Simulation summary

LiGaGe-type lithium zinc antimonide, temperature: 300, mass of: Li, mass: 1.0
functional: Boltzmann equation in r²SCAN, with Li's mass set to 1
share of the lattice thermal conductivity that is tunnelling between modes at 300 K by the Boltzmann equation in r2SCAN, with one element's mass changed: 2.91 %
share of the heat-carrying phonons' scattering that is by four-phonon collisions at 300 K by the Boltzmann equation in r2SCAN, with one element's mass changed: 16.4 %
free path beyond which half of the heat is carried at 300 K by the Boltzmann equation in r2SCAN, with one element's mass changed: 20.5 nm
lattice thermal conductivity along a at 300 K by the Boltzmann equation in r2SCAN, with one element's mass changed: 3.86 W/(m K)
lattice thermal conductivity along b at 300 K by the Boltzmann equation in r2SCAN, with one element's mass changed: 3.86 W/(m K)
lattice thermal conductivity along c at 300 K by the Boltzmann equation in r2SCAN, with one element's mass changed: 4.65 W/(m K)

BaAu2GeSe4 (I222)
functional: HSE06 hybrid DFT
calculated band gap: 1.0 eV

Ti6Sn2O (I4/mmm), no spin
functional: r2SCAN meta-GGA
density: 6.26 g/cm³
cohesive energy: 5.05 eV/atom
states at Fermi level: 0.668 per eV per atom

Hf2CuGe4(021) surface (Cmcm)
functional: DFT-LDA
work function: 4.7 eV

Sc3SbTe2 (R-3m)
functional: r²SCAN+rVV10, at 300 K with vibrations
volume at 300 K with vibrations by r2SCAN: 25.60 Å³ per atom

Sc2TiN3 (Immm), spin-orbit: if heavy
functional: linear response in r²SCAN
electron-phonon coupling λ: 0.40

MgGaO(BO3) (Pnma)
functional: r2SCAN meta-GGA
magnetic moment: 0.0 μB/atom

zincblende boron monophosphide(211) surface (F-43m)
functional: r²SCAN+rVV10
remark: may be polar
surface energy: 2.7 J/m2

Nb2Co(111) surface (I4/mcm), non-spin-polarized
functional: r2SCAN meta-GGA
surface energy: 2.8 J/m2

HfVO4 (P2/c)
functional: r2SCAN meta-GGA
formation energy: -3.2 eV/atom

SrPdTeO6 (P312)
functional: r²SCAN+rVV10
lattice thermal conductivity along a at 300 K by the Boltzmann equation in r2SCAN: 12.34 W/(m K)
lattice thermal conductivity along b at 300 K by the Boltzmann equation in r2SCAN: 12.34 W/(m K)
lattice thermal conductivity along c at 300 K by the Boltzmann equation in r2SCAN: 5.05 W/(m K)
free path beyond which half of the heat is carried at 300 K by the Boltzmann equation in r2SCAN: 34.4 nm
mean lattice thermal conductivity with one isotope of each element at 300 K by the Boltzmann equation in r2SCAN: 10.06 W/(m K)
share of the heat-carrying phonons' scattering that is by four-phonon collisions at 300 K by the Boltzmann equation in r2SCAN: 4.0 %

GdAgTe2 (P-42_1m), temperature: 300
functional: Boltzmann equation in the hybrid HSE06
remark: without scattering by spins
mean lattice thermal conductivity at 300 K by the Boltzmann equation in HSE06: 1.02 W/(m K)
lattice thermal conductivity in its worst direction at 300 K by the Boltzmann equation in HSE06: 1.01 W/(m K)
ratio of the best direction's lattice thermal conductivity to the worst's at 300 K by the Boltzmann equation in HSE06: 1.01